Computed values

| Formula | Symmetry | System | Theory | Remark | Result | lab value |
|---|---|---|---|---|---|---|
| HgMgZn2Te4 | Pm | - | HSE06 hybrid DFT | - | volume 31.6 Å³/atom | - |
| CaNi2Zn3 | P6/mmm | Fe substituting for Ni, 1 in 12 | r2SCAN meta-GGA | - | substitution energy 1.12 eV | - |
| ordered Hf1.5Ti0.5Pt3 | Amm2, no. 38 | - | optPBE-vdW | - | density of states within about 0.4 eV of the Fermi level 0.541 states/eV per atom | - |
| Rb2NaMnH6 | P-3m1, no. 164 | - | TASK | - | largest spin moment on one atom 3.755 μB | - |
| Sn4Si4C3Ge5 | P1, no. 1 | Ga(Si) (site 1 of 4), 1/8 substitution | r2SCAN meta-GGA | - | density of states within about 0.4 eV of the Fermi level 0.091 states/eV per atom | - |
| CdSnZnO3(010) | P21/m, no. 11 | 6.6 Å slab | r2SCAN meta-GGA | - | surface energy 0.66 J/m2 | - |
| magnetite (Fe3O4) | Fd-3m | - | HSE06 hybrid DFT | - | density of states within about 0.4 eV of the Fermi level 0.227 states/eV per atom; spin polarisation near the Fermi level -100 %; largest spin moment on one atom 4.016 μB | ordered moment = 4 μB (powder, for Fe, 298 K, A (tetrahedral) site, room temperature uncertain) |
| Pd6ZnIn5(010) | C2/m, no. 12 | 6.8 Å slab | BEEF-vdW | doubtful: the k-mesh, or the interpolation on it, may be too coarse | density of states within about 0.2 eV of the Fermi level 0.385 states/eV per atom | - |
| DyNiSb2 | P4/nmm, no. 129 | - | MS-PBEl | - | computed band gap 0.00 eV | - |
| ordered Cs0.75Rb0.25Br | Cmmm, no. 65 | Te(Br) (next to 5 Cs and 1 Rb), 1/16 substitution | DFT (PBEsol) | doubtful: two programs disagree under PBEsol | largest spin moment on one atom 0.754 μB | - |
| La4AsTe3(10-10) | R-3m, no. 166 | 3.8 Å slab | HSE06 hybrid DFT | - | density of states within about 0.2 eV of the Fermi level 0.624 states/eV per atom | - |
| Sc4Co2Au | - | film, in (0001) orientation,, around 14 Å in thickness, indices relative to the ordered structure's axes, outermost Sc exchanged for Zr | HSE06 hybrid DFT | - | computed band gap 0.00 eV | - |
| CaPdZn2Ge | C2, no. 5 | Au(Zn) (5-fold site), 1/10 substitution | DFT (PBEsol) | doubtful: it relaxed to a cell whose proportions differ from the given one's by over 8% | density of states within about 0.4 eV of the Fermi level 0.464 states/eV per atom | - |
| Sc2PBi | R-3m | - | DFT (PBEsol) | without LO-TO splitting | top optical phonon 332 cm-1 | - |
| RuCd2C6N6 | P-31m, no. 162 | Hg(Cd), 1/6 substitution | RS-DDH | - | computed widest gap near the Fermi level 4.424 eV; computed gap between filled and empty levels 4.424 eV | - |
| Ag4CuAl3 | P2/m, no. 10 | - | MACE-MPA-0 (machine-learned potential) | - | shear modulus (Hill average) 26.10 GPa; Young's modulus (Hill average) 71.32 GPa; Poisson's ratio (Hill average) 0.366; longitudinal speed of sound in a polycrystal 4.077 km/s; transverse speed of sound in a polycrystal 1.872 km/s; elastic Debye temperature 249.0 K | - |